First-principles data

| formula | space group | system | method | remark | result |
|---|---|---|---|---|---|
| aqueous etch step in which HF2⁻ breaks the Si-O bond of the Sn-silicate cluster SiF3-OSn(OH)3 | - | 3 further explicit waters, etchant at 1 mol/L, associative path | ωB97M-V/SMD//B3LYP-D4 | this method missed its lab check; another path, with a much lower barrier, may be taken instead; the metal has fewer neighbors than in many solids, so may react far more easily than its film; the metal may hold too few waters; forms with a further bridge, which can be much lower, were left out | Gibbs free energy of activation ΔG‡ at 25 °C for the greatest climb from the reactants or any previously reached minimum 28.3 kJ/mol; log10 of the pseudo-first-order Eyring rate constant per bond in s⁻¹ at 25 °C and 1 mol/L etchant 7.8 |
| zinc-blende GaAs | #216 | defect pair of a vacant As site and a Te-for-As substitution (Va_As–Te_As), charge +2, atom: As with 4 Ga at 2.40 to 2.49 Å, 4.0 Å from the defect | r2SCAN ΔSCF | such values missed their lab check; one k-point can split like atoms by about 0.3 eV | EB(As 3d) − EB(As 3d, perfect crystal) 0.62 eV; As 3d BE shift due to initial-state effects, relative to the perfect lattice 0.64 eV; core-hole screening component of the arsenic 3d XPS chemical shift vs. the defect-free crystal -0.02 eV |
| α-cristobalite SiO2(101) with 4.9 Cl per nm² | - | etch step (*O)3SiCl + HF(g) → (*O)2SiClF + *OH (HF breaking the Si-O back bond), 1.63 nm² cell | transition-state theory on rev-vdW-DF2//r2SCAN+rVV10 | r2SCAN+rVV10 missed its lab check on barriers | common logarithm of the rate in s⁻¹ per empty site for crossing the barrier from the gas at 1 Torr and 25 °C -13.5; common logarithm of the rate in s⁻¹ per empty site for crossing the barrier from the gas at 1 Torr and 250 °C -6.7; common logarithm of the rate in s⁻¹ per empty site for crossing the barrier from the gas at 1 Torr and 600 °C -3.0; log₁₀ of the surface reaction rate constant k (s⁻¹) from the adsorbed state at 25 °C -7.0; log₁₀ of the surface reaction rate constant k (s⁻¹) from the adsorbed state at 250 °C 1.0 |
| gaseous Hf(NMe2)3(OMe) | - | name: tris(dimethylamido)(methoxo)hafnium | binary-encounter-Bethe (BEB) theory on G0W0 levels//ωB97X-D3(BJ) | not checked against measurements | maximum total electron ionization cross section σ_max 36.6 Å²; peak position of the electron-impact ionization cross section 74 eV |
| reaction Mo(CH2CHCH2)Cp(CO)2* + H* → Mo(CH2CHCH2)(CO)2* + CpH* on Mo(110) precovered with 11.4 H per nm² | - | 1.75 nm² cell | harmonic transition-state theory on rev-vdW-DF2 | this method missed its lab check on clean surfaces' barriers; an adsorbed state may be short-lived; the barrier may be too high, as the path starts above the reactants' lowest state; only an estimate, as no saddle converged; may be too fast, as any rise to the separated fragments isn't counted | log₁₀(k1/s⁻¹), forward step, per site with θ = 1 for each adsorbed reactant, T = 200 °C -17.8; log₁₀(k1/s⁻¹), forward step, per site with θ = 1 for each adsorbed reactant, T = 300 °C -12.1; log₁₀(k1/s⁻¹), forward step, per site with θ = 1 for each adsorbed reactant, T = 400 °C -8.1 |
| amorphous Ga2O3 | - | O atom (bonded to 2 Ga; to 3 Ga without the defect; 1.52 Å from the defect) at interstitial H (charge +1; as a hydroxyl; nearest metals Ga at 2.3 Å, Ga at 2.3 Å, Ga at 2.5 Å, Ga at 2.5 Å and Ga at 3.1 Å) | r²SCAN | not checked against measurements; a learned potential made the glass; without the cell's charged background, about 0.2 eV higher per unit of positive charge; with the core hole its sign may differ | O 1s XPS binding energy shift (initial-state approximation) referenced to the mean of all O sites in the defect-free film -0.41 eV; initial-state chemical shift of the O 1s XPS binding energy from the same atom's defect-free value 0.26 eV |
| In-Ga-Zn oxide (amorphous, 2:3:1 metal atomic ratio) | - | O atom (of those within 4 Å) whose 1s level changes most at an O vacancy (charge 0) | LAK ΔSCF on r2SCAN geometries | not checked against measurements; a learned potential made the glass; some sites may ionize in a larger cell; some sites include a lasting rearrangement of the glass | O 1s core-level binding energy shift relative to the O average in the defect-free film, averaged over the 3 sites bonded to 3 In and 1 Zn -0.46 eV; O 1s core-level binding energy shift relative to the O average in the defect-free film, averaged over the 5 sites bonded to 1 In and 2 Ga -0.21 eV; mean O 1s core-level binding-energy shift over the 4 sites bonded to 1 In, 1 Ga and 1 Zn (relative to the O mean in the defect-free film) -0.48 eV |
| monoclinic ZrO2 | P21/c | Hf on Zr's site next to Ta on Zr's site, charge 0, spin 1/2, about C1 symmetry, nucleus: Hf with 7 O at 2.05 to 2.26 Å, part of the defect, 3.45 Å from the atom with the most spin | PBEsol on HSE06 geometries | hardly checked against measurements for such a metal; the isotropic part lacks core polarization | ¹⁷⁷Hf Fermi contact hyperfine interaction 0.39 MHz; ¹⁷⁷Hf dipolar HFC A_dip (A∥ = A_iso + 2A_dip) -0.09 MHz |
| AlH2[CH3C(NCH3)2] adsorbed on Al/Ru-terminated RuAl(110) | - | Me-amd: N,N'-dimethylacetamidinate | optB88-vdW//rev-vdW-DF2 | the same calculation in rev-vdW-DF2 missed its lab check on binding energies | free energy of adsorption with harmonic vibrational contributions at 200 °C and 10 Pa -2.50 eV; free energy of adsorption with harmonic vibrational contributions at 300 °C and 10 Pa -2.24 eV; free energy of adsorption with harmonic vibrational contributions at 400 °C and 10 Pa -1.98 eV |
| the second transition state in the aqueous cleavage of the Si-O bond of Si(NH2)3-OSiH3 (a cluster model of silicon oxynitride) by H2PO4⁻ | - | 3 further explicit waters, etchant at 1 mol/L, associative path; at this point: H transfer | B3LYP-D4/C-PCM | - | internuclear distance of the scissile Si–O bond to the leaving group 1.665 angstrom; imaginary-mode frequency νi (magnitude) 965 cm^-1 |
| NiAl(110) with 4.3 Br per nm² on the terrace | - | etch step *NiBr + *Br → NiBr2(g) (the Ni is an adatom, and takes Br from the terrace), 0.92 nm² cell | transition-state theory on r2SCAN+rVV10 | not checked against measurements; a structure isn't fully relaxed; the products lie above the transition state | log10 k for crossing the barrier at 25 °C (k in s⁻¹) 9.8; log10 k for crossing the barrier at 250 °C (k in s⁻¹) 10.9; log10 k for crossing the barrier at 600 °C (k in s⁻¹) 11.5 |
| Ga on As's site near the interface of Al2O3 on cation-terminated In0.5Ga0.5As(001) | - | 2.6 Å into the In0.5Ga0.5As from interface 1, the upper cation-terminated (001) face of In0.5Ga0.5As against Al2O3, at a site bonded to 2 Ga + 2 In, Fermi level at the VBM of In0.5Ga0.5As, against α-Ga and grey As | HSE06 | one site in one model; a hybrid's energy for a metal is a doubtful reference; not checked against measurements | formation energy (q = -2) 3.38 eV |